First-principles data

According to r²SCAN+rVV10, the reaction Sn-O + H2 → Sn-H + H-O of one molecule with one Sn-O bond in amorphous ZnSnO3 (at one 1.96 Å bond picked for a low transition state, with the attacked Sn bonded to 5 O, and the leaving O to 2 Zn and 1 Sn at angles of 104° and 124° to the bond, in the product) (remark: a learned potential made the glass; reducing the cations instead may be far more favourable; the attacked bond doesn't fully break) has a q_Bader(attacked Sn) of 2.34 e, a net Bader charge on the departing O of -1.29 e, an atoms-in-molecules (AIM) net charge of the molecule's attacking hydrogen of -0.37 e and a Bader charge on the transferred H atom of 0.65 e.